Calculated properties

LDA on r²SCAN+rVV10 geometries predicts that an isolated slab with 6 metal-atom layers built from bulk P21/c ZrO2 in the (001) orientation (2×1 cell, bare, doped with 1 Al for Zr and 1 F for O per 54 Å² cell, dopants in the second cation layer) (remark: not checked against measurements) has a solution energy per Al, taking up corundum and HF and giving off monoclinic ZrO2 and H2O of -0.225 eV per Al and a change in vacuum-level offset upon doping (face nearer the dopants minus far face) of -0.04 eV.